First-principles data

When rhombohedral AlH₃ in R3̄c is calculated with r²SCAN, the calculated density is 1.49 g/cm^3, the decomposition energy (negative if stable) is -69 meV atom⁻¹ and the E_coh per atom is 2.72 eV atom⁻¹. In experiments on AlH3 (R-3c), the density is 1.48 g/cm³ and the cohesive energy is 2.67 eV per atom.
When TaI2Cl2 in Immm is calculated with r²SCAN+rVV10, the calculated density is 5.57 g/cm^3, the decomposition energy (negative if stable) is -18 meV atom⁻¹ and the E_coh per atom is 3.89 eV atom⁻¹.
When orthorhombic Cs₂LiGaAs₂ in Pmm2 is calculated with r²SCAN, the calculated density is 4.29 g/cm^3, the decomposition energy (negative if stable) is 87 meV atom⁻¹ and the E_coh per atom is 2.53 eV atom⁻¹.
When YCd2 in P6/mmm is calculated with r²SCAN, the calculated density is 7.14 g/cm^3, the E_coh per atom is 2.47 eV atom⁻¹ and the density of states at the Fermi energy is 0.612 per eV per atom.
When Ba5Te4I6 in P4/n is calculated with r²SCAN+rVV10, the calculated density is 5.45 g/cm^3, the decomposition energy (negative if stable) is 42 meV atom⁻¹ and the E_coh per atom is 3.79 eV atom⁻¹.
When rhombohedral In₃Sn₄P₃S₄ in R3m is calculated with r²SCAN+rVV10, the calculated density is 4.94 g/cm^3, the decomposition energy (negative if stable) is 73 meV atom⁻¹ and the E_coh per atom is 3.57 eV atom⁻¹.
When tetragonal Tl₂Ni₂Te₃ in I4/mmm is calculated with r²SCAN+rVV10, the calculated density is 8.39 g/cm^3, the decomposition energy (negative if stable) is 61 meV atom⁻¹, the E_coh per atom is 3.35 eV atom⁻¹ and the density of states at the Fermi energy is 0.53 per eV per atom.
We ran r²SCAN+rVV10 on monoclinic SbPO₄ in P2₁/m and found that its calculated density is 4.46 g/cm^3, its decomposition energy (negative if stable) is -73 meV atom⁻¹ and its E_coh per atom is 5.02 eV atom⁻¹. When it is measured, the density is 4.45 g/cm³ (X-ray density).
When monoclinic Pr₃Ga₅O₁₂ in Pm is calculated with r²SCAN, the calculated density is 6.85 g/cm^3 and the decomposition energy (negative if stable) is 83 meV atom⁻¹. In the lab, Pr3Ga5O12 (garnet, Ia-3d) shows a density of 6.4 g/cm³.
When NbS2Cl2 in C2/m is calculated with vdW-DF-cx, the calculated density is 3.52 g/cm^3 and the decomposition energy (negative if stable) is -39 meV atom⁻¹. As measured, it has a density of 3.45 g/cm³ (monoclinic, X-ray density).
We ran r²SCAN on rhombohedral KTmS₂ in R3̄m and found that its calculated density is 4.52 g/cm^3 and its decomposition energy (negative if stable) is -213 meV atom⁻¹.
When cubic BaBi₂ in Fd3̄m is calculated with r²SCAN, the calculated density is 8.39 g/cm^3, the decomposition energy (negative if stable) is 135 meV atom⁻¹, the E_coh per atom is 2.87 eV atom⁻¹ and the density of states at the Fermi energy is 0.54 per eV per atom.
We ran PBEsol on monoclinic CsWO₃(OH) in P2₁/c and found that its calculated density is 6.23 g/cm^3.
We ran r²SCAN on phenakite (Be₂SiO₄) and found that its calculated density is 2.97 g/cm^3, its decomposition energy (negative if stable) is -15 meV atom⁻¹ and its E_coh per atom is 6.39 eV atom⁻¹. In experiments on Be2SiO4 (R-3), the density is 2.96 g/cm³ (phenacite, from X-ray cell).
When YAl in Cmcm is calculated with r²SCAN, the calculated density is 3.88 g/cm^3, the decomposition energy (negative if stable) is 13 meV atom⁻¹, the E_coh per atom is 4.32 eV atom⁻¹ and the density of states at the Fermi energy is 0.63 per eV per atom. When it is measured, the density is 3.921 g/cm³ (X-ray density).
When cubic Nb₇Ru in Im3̄m is calculated with PBE, the calculated density is 8.94 g/cm^3, the decomposition energy (negative if stable) is -9 meV atom⁻¹, the E_coh per atom is 7.07 eV atom⁻¹ and the density of states at the Fermi energy is 1.03 per eV per atom.